Simulation summary

* Ba<sub>2</sub>Cu<sub>6</sub>P<sub>3</sub> in P-6m2: r²SCAN+rVV10 formation enthalpy -0.5 eV per atom
* Ba<sub>2</sub>Bi<sub>2</sub>O<sub>2</sub>Te<sub>3</sub> in C2/m: r²SCANh formation enthalpy -1.6 eV per atom
* Ni2CrSe4 in Imma: r2SCAN formation enthalpy -0.5 eV per atom
* TmMgSn in I4/mmm: r2SCAN formation enthalpy -0.6 eV per atom
* ordered Ga<sub>0.25</sub>Al<sub>0.75</sub>N in Pmn2<sub>1</sub>: HSE06 formation enthalpy -1.3 eV per atom
* SrHfGeO<sub>5</sub> in C2/c: HSE06 formation enthalpy -2.9 eV per atom
* CrZn<sub>5</sub> in Cmmm: r2SCAN formation enthalpy 0.0 eV per atom
* Zn<sub>3</sub>Sn<sub>2</sub>O<sub>7</sub> in Cmc2<sub>1</sub>: r2SCAN formation enthalpy -1.7 eV per atom
* Ba<sub>3</sub>Y<sub>4</sub>O<sub>9</sub> in R32: r²SCAN0 formation enthalpy -3.5 eV per atom
* cuspidine-type Nd<sub>4</sub>Al<sub>2</sub>O<sub>9</sub>: r²SCAN+rVV10 formation enthalpy -3.6 eV per atom
* Sr<sub>3</sub>Ga<sub>4</sub>O<sub>9</sub> in P-1: HSE06 formation enthalpy -2.4 eV per atom
* ZrAl<sub>8</sub>C<sub>7</sub> in R-3m: r2SCAN formation enthalpy -0.3 eV per atom
* CrVO<sub>4</sub>-III: r2SCAN formation enthalpy -2.5 eV per atom
* CsSnS<sub>3</sub> in P-1: rev-vdW-DF2 formation enthalpy -0.8 eV per atom
* SiTeS in P21/c: r²SCANh formation enthalpy -0.4 eV per atom
* NaLa(CO<sub>3</sub>)<sub>2</sub> in Pmc2<sub>1</sub>: r²SCAN+rVV10 formation enthalpy -2.4 eV per atom
* CaNdAlO4 in Cmcm: r²SCAN+rVV10 formation enthalpy -3.5 eV per atom
* SrSnGeO<sub>5</sub> in C2/c: r²SCANh formation enthalpy -2.3 eV per atom
* Ni<sub>34</sub>Zr<sub>3</sub>O<sub>40</sub> in I4/mmm: r²SCAN+U formation enthalpy -1.5 eV per atom
* MgCoZn in P-4m2: r2SCAN formation enthalpy -0.1 eV per atom
* FeRh<sub>5</sub>Ga<sub>4</sub> in P4/mmm: r2SCAN formation enthalpy -0.6 eV per atom
* Lu7Ni2Te2 in Imm2: r²SCAN+rVV10 formation enthalpy -0.7 eV per atom
* Ba<sub>2</sub>CdTeO<sub>6</sub> in R-3: r2SCAN formation enthalpy -2.2 eV per atom
* TmYO3 in C2: r2SCAN formation enthalpy -3.9 eV per atom